Calculated properties

r²SCAN run on In4NAs3 in P-4m2, C substituting for N, 1 in 4 finished: substitutional energy = 2.13 eV
r2SCAN+rVV10 run on Cu3BiSe4 in Pmn21, Zn substituting for Cu (site 1 of 2), 1 in 12 finished: substitutional energy = -0.99 eV
PBEsol run on CaBi2O4 in C2/m, Zr-for-Bi substitution (Zr(Bi)), on 1 of 8 sublattice sites finished: substitutional energy = -4.35 eV
r2SCAN+SOC run on WC-type TaN, Ga-for-Ta substitution (Ga(Ta)), on 1 of 18 sublattice sites finished: substitutional energy = 4.60 eV
HSE06 run on TiSn3S4Te4 in Cm, Cl-for-Te substitution (Cl(Te)) (site 1 of 3), on 1 of 8 sublattice sites (remark: doubtful: it includes the strain energy of another functional's geometry) finished: substitutional energy = -1.39 eV
r²SCAN run on rhombohedral Mn5Al8, Fe-for-Mn substitution (Fe(Mn)) (next to 6 Al and 6 Mn), on 1 of 10 sublattice sites finished: substitutional energy = 0.04 eV
HSE06 run on LiSr2SiO4F in P2_1/m, Ga-for-Si substitution (Ga(Si)), on 1 of 4 sublattice sites (remark: doubtful: it includes the strain energy of another functional's geometry) finished: substitutional energy = 6.73 eV
HSE06 run on Cd4Hg3SeTe6 in P1, As substituting for Te (site 3 of 6), 1 in 12 finished: substitutional energy = 1.71 eV
r2SCAN+rVV10 run on Ba2MgAs2 in Cmc2_1, Sr-for-Ba substitution (Sr(Ba)) (7-fold site), on 1 of 12 sublattice sites finished: substitutional energy = -0.07 eV
MS1 run on Hf2TiSiO8 in I-4m2, Sc-for-Ti substitution (Sc(Ti)), on 1 of 4 sublattice sites (remark: doubtful: it includes the strain energy of another functional's geometry) finished: substitutional energy = 2.90 eV
r2SCAN+SOC run on Ir2Ga9 in Pc, Ge substituting for Ga (site 4 of 9), 1 in 36 (remark: doubtful: it includes the strain energy of another functional's geometry) finished: substitutional energy = 0.38 eV
PBEsol run on InGa6As7 in I-4m2, Ge-for-As substitution (Ge(As)) (site 4 of 4), on 1 of 35 sublattice sites finished: substitutional energy = 1.06 eV
PET-OMat-S (machine-learned potential) run on PuRu2Si2 in I4/mmm, Sc-for-Pu substitution (Sc(Pu)), on 1 of 5 sublattice sites finished: substitutional energy = 0.06 eV
PBEsol run on ε-FeSi in P213, Cu substituting for Fe, 1 in 16 finished: substitutional energy = 1.18 eV
PBEsol run on Ca3Ni2Zn2Sb4 in P-3m1, Al-for-Zn substitution (Al(Zn)), on 1 of 6 sublattice sites finished: substitutional energy = -0.17 eV
MACE-MPA-0 (machine-learned potential) run on tetragonal YC2 in I4/mmm, Br-for-C substitution (Br(C)), on 1 of 16 sublattice sites finished: substitutional energy = 2.58 eV